We ran DFT (r2SCAN) on C9F6NaSc7Ta4W (P1, no. 1) and found that its modulus of elasticity in shear is 67 GPa and its E is 162 GPa. When Ta<sub>3</sub>Re<sub>4</sub>Al (I4/mmm) is calculated with DFT (PBEsol), the modulus of elasticity in shear is 127 GPa and the E is 332 GPa. When Cu3Zn2Al (P-3m1) is calculated with DFT (r2SCAN), the modulus of elasticity in shear is 49 GPa and the E is 131 GPa. We ran DFT (r2SCAN) on NaY<sub>3</sub>SiS<sub>7</sub> (P6<sub>3</sub>) and found that its modulus of elasticity in shear is 35 GPa and its E is 89 GPa. When ordered Pd<sub>2</sub>In<sub>0.5</sub>Al<sub>0.5</sub> (P4/nmm) is calculated with r²SCAN+rVV10, the modulus of elasticity in shear is 55 GPa and the E is 148 GPa. When ordered Sn<sub>0.1</sub>Ge<sub>0.9</sub> (P2/c) is calculated with r²SCAN+rVV10, the modulus of elasticity in shear is 50 GPa and the E is 122 GPa. When Chevrel-phase TmMo<sub>6</sub>S<sub>8</sub> is calculated with DFT (r2SCAN), the modulus of elasticity in shear is 46 GPa and the E is 120 GPa. When Ba2BiGaO6 (Fm-3m) is calculated with DFT (r2SCAN), the modulus of elasticity in shear is 81 GPa and the E is 202 GPa. We ran DFT (LDA) on MoBeB (P63/mmc) and found that its modulus of elasticity in shear is 222 GPa and its E is 527 GPa. When Mn<sub>2</sub>FeN<sub>3</sub> (P-3m1) is calculated with DFT (r2SCAN), the modulus of elasticity in shear is 68 GPa and the E is 182 GPa. When InZrF<sub>7</sub> (P2<sub>1</sub>/c) is calculated with DFT (r2SCAN), the modulus of elasticity in shear is 41 GPa and the E is 99 GPa. When Er<sub>11</sub>Ni<sub>8</sub>Bi<sub>11</sub> (C2) is calculated with r²SCAN+rVV10, the modulus of elasticity in shear is 50 GPa and the E is 126 GPa. When Y<sub>2</sub>Se<sub>3</sub> (Fddd) is calculated with DFT (r2SCAN), the modulus of elasticity in shear is 28 GPa and the E is 70 GPa. We ran r²SCAN+U on MnTiO<sub>4</sub> (P4/m) and found that its modulus of elasticity in shear is 48 GPa and its E is 129 GPa. We ran DFT (r2SCAN) on W<sub>2</sub>RuN (P-6m2) and found that its modulus of elasticity in shear is 187 GPa and its E is 480 GPa. When Ti<sub>3</sub>WC<sub>4</sub> (P6<sub>3</sub>/mmc) is calculated with DFT (PBEsol), the modulus of elasticity in shear is 217 GPa and the E is 526 GPa.